GaInN2 (Pmn21) ((001) biaxial strain, ε = -1%) was studied in PET-OMat-S (machine-learned potential), where its strain energy per atom equals 2.705 meV per atom and its mean in-plane stress σ_∥ (positive = tensile) equals -3.205 GPa.
Within SevenNet-l3i5 (machine-learned potential), FeS4Ta (Cmmm) ((001) biaxial strain, ε = -0.5%) is found to have a strain energy per atom of 0.427 meV per atom and a mean in-plane stress σ_∥ (positive = tensile) of -0.786 GPa.
Co5Pd (P-6m2) ((11-20) biaxial strain, ε = -2.4%) was studied in DFT (PBE) (remark: doubtful), where its strain energy per atom equals 14.57 meV per atom.
LaO6RbZr2 (Amm2) ((001) biaxial strain, ε = +0.8%) was studied in PET-MAD-S 1.6 (machine-learned potential), where its strain energy per atom equals 1.748 meV per atom and its mean in-plane stress σ_∥ (positive = tensile) equals 2.427 GPa.
Within PET-OMat-S (machine-learned potential), bismuth ferrite (BiFeO3) (R3c) ((0001) biaxial strain, ε = -1%) (remark: not the ground state) is found to have a strain energy per atom of 2.352 meV per atom and a mean in-plane stress σ_∥ (positive = tensile) of -2.948 GPa.
Within GFN1-xTB (tight binding), MoS4Ti (P-6m2) (+1.5% shear, axes [11-20] and [1-100]) is found to have a strain energy per atom of 0.546 meV per atom and a τ of 0.670 GPa.
Ag3AsCa3P2 (P-6) (under uniaxial strain of -3% in the [1-100] direction) was studied in DFT (PBEsol), where its strain energy per atom equals 6.627 meV per atom and its uniaxial stress (tension positive) equals -3.615 GPa.
Within Stillinger-Weber (force field), CdSe5Zn4 (I-4m2) ((001) biaxial strain, ε = +1.2%) is found to have a strain energy per atom of 2.208 meV per atom and a mean in-plane stress σ_∥ (positive = tensile) of 1.243 GPa.
Sn4Hf3GeN8 (Pm) (+1% biaxial strain in the (100) plane, other dimensions held) was studied in PET-OMat-S (machine-learned potential), where its strain energy per atom equals 1.712 meV per atom and its mean in-plane stress σ_∥ (positive = tensile) equals 1.588 GPa.
Within MACE-MPA-0+D3(BJ) (machine-learned potential), HfGeSi2O8 (I-4m2) (+1.6% biaxial strain in the (001) plane, other dimensions held) is found to have a strain energy per atom of 7.872 meV per atom and a mean in-plane stress σ_∥ (positive = tensile) of 7.356 GPa.
CoNi2Si6 (Immm) (+3% uniaxial strain along [100], other dimensions held) was studied in MACE-MPA-0 (machine-learned potential), where its strain energy per atom equals 9.292 meV per atom and its uniaxial stress (tension positive) equals 7.124 GPa.
Within rev-vdW-DF2, Ge8SSe7 (Cm) (under uniaxial strain of -2.25% in the [010] direction, other dimensions fixed) is found to have a strain energy per atom of 3.525 meV per atom and a uniaxial stress (tension positive) of -2.095 GPa.
Ga6P2AsSb3 (Pm) (-0.8% biaxial strain in the (001) plane) was studied in DFT (PBEsol), where its strain energy per atom equals 1.466 meV per atom and its mean in-plane stress σ_∥ (positive = tensile) equals -1.118 GPa.
K4NaCl5 (R-3m) (+2.4% biaxial strain in the (0001) plane, other dimensions held) was studied in MACE-MPA-0 (machine-learned potential), where its strain energy per atom equals 4.073 meV per atom and its mean in-plane stress σ_∥ (positive = tensile) equals 0.850 GPa.
Within DFT (PBE), As7GaIn6 (R3m) ((0001) biaxial strain, ε = +1%) is found to have a strain energy per atom of 1.796 meV per atom and a mean in-plane stress σ_∥ (positive = tensile) of 1.008 GPa.
Ge9Si5 (R3m) ((0001) biaxial strain, ε = +1.6%) was studied in DFT (PBEsol), where its strain energy per atom equals 6.228 meV per atom and its mean in-plane stress σ_∥ (positive = tensile) equals 2.832 GPa.
Within r²SCAN+D3(BJ), GeMg4Si (P4/mmm) (under uniaxial strain of +3% in the [100] direction) is found to have a strain energy per atom of 6.799 meV per atom and a uniaxial stress (tension positive) of 3.415 GPa.
NaO6SrTa2 (Cmmm) ((001) biaxial strain, ε = -2%) was studied in PET-OMAD-S (machine-learned potential), where its strain energy per atom equals 9.287 meV per atom and its mean in-plane stress σ_∥ (positive = tensile) equals -5.931 GPa.
Within SevenNet-l3i5+D3(BJ) (machine-learned potential), AsIn2P (P-4m2) (+6.75% shear, axes [001] and [100]) is found to have a strain energy per atom of 13.06 meV per atom and a τ of 2.309 GPa.
Within MACE-MPA-0 (machine-learned potential), a nanosheet of titanium nitride iodide (TiNI) (+4% uniaxial strain along the shortest lattice vector, other dimensions fixed) is found to have a strain energy per atom of 11.68 meV per atom and a uniaxial stress (tension positive) of 3.924 N/m.
Within PET-OMat-S (machine-learned potential), C2CrTi (R-3m) (under uniaxial strain of -3.6% in the [0001] direction) is found to have a strain energy per atom of 14.04 meV per atom and a uniaxial stress (tension positive) of -12.93 GPa.
wurtzite GaN (P63mc) (+1.5% biaxial strain in the (11-20) plane) was studied in GFN1-xTB (tight binding), where its strain energy per atom equals 3.550 meV per atom and its mean in-plane stress σ_∥ (positive = tensile) equals 2.873 GPa.
L12 MnNi3 (Pm-3m) ((111)-plane biaxial strain: +1%, cell clamped out of plane) was studied in r2SCAN meta-GGA (remark: doubtful: it includes the strain energy of another functional's geometry), where its strain energy per atom equals -6.835 meV per atom.
ClCu2Li2N (Immm) ((010)-plane biaxial strain: +1.5%, cell clamped out of plane) was studied in r2SCAN meta-GGA, where its strain energy per atom equals 1.638 meV per atom and its mean in-plane stress σ_∥ (positive = tensile) equals 1.036 GPa.
Al3GaMg2O8 (Cm) (under uniaxial strain of -1.2% in the [010] direction) was studied in DFT (PBEsol), where its strain energy per atom equals 0.780 meV per atom and its uniaxial stress (tension positive) equals -1.923 GPa.
Within DFT (PBEsol), Pb7Pt2Sn (Cm) ((001) biaxial strain, ε = -0.5%) is found to have a strain energy per atom of 0.440 meV per atom and a mean in-plane stress σ_∥ (positive = tensile) of -0.517 GPa.
β-Sn (I41/amd) (+3% biaxial strain in the (001) plane) was studied in CHGNet 0.3.0 (machine-learned potential), where its strain energy per atom equals 4.601 meV per atom and its mean in-plane stress σ_∥ (positive = tensile) equals 0.729 GPa.
Within MACE-MPA-0 (machine-learned potential), Al2LaO6Y (R32) ((10-10) biaxial strain, ε = -0.75%) (remark: doubtful: the cells may differ in a second way, such as a distortion that only some of them made, so their differences needn't come from the stated change) is found to have a strain energy per atom of 0.070 meV per atom and a mean in-plane stress σ_∥ (positive = tensile) of -3.851 GPa.
Tl-2201 (Tl-2201) (I4/mmm) ((100) biaxial strain, ε = +2.25%) was studied in MACE-MPA-0 (machine-learned potential), where its strain energy per atom equals 6.625 meV per atom and its mean in-plane stress σ_∥ (positive = tensile) equals 2.777 GPa.
Within r²SCAN+D3(BJ), zirconium triselenide (ZrSe3) (P21/m) (under uniaxial strain of +1.5% in the [100] direction, other dimensions fixed) is found to have a strain energy per atom of 1.448 meV per atom and a uniaxial stress (tension positive) of 1.351 GPa.
Ba2O9SrTi3 (P4/mmm) (under uniaxial strain of +1% in the [001] direction, other dimensions fixed) was studied in r2SCAN meta-GGA, where its strain energy per atom equals 1.230 meV per atom and its uniaxial stress (tension positive) equals 3.091 GPa.
Within PET-MAD-S 1.6+D3(BJ) (machine-learned potential), 1T-HfSe2 (P-3m1) (+0.75% shear strain between [11-20] and [0001]) is found to have a strain energy per atom of 0.045 meV per atom and a τ of 0.091 GPa.